Computed values

According to ωB97X-D3(BJ), the gas-phase ligand exchange Rh(Me-amd)(CO)2 + Si2H6 → RhH(CO)2 + CH3NC(CH3)N(CH3)SiH2SiH3 (Me-amd: N,N'-dimethylacetamidinate) has a Rh-H distance (new bond in the first product) of 1.52 Å, a Rh-H Mayer bond order (new bond in the first product) of 0.92, a Hirshfeld charge on the Rh in the first product of 0.08 e, a Si-N distance (new bond in the second product) of 1.77 Å, a Si-N Mayer bond order (new bond in the second product) of 1.12 and a Hirshfeld charge on the Si at the reaction site in the second product of 0.25 e.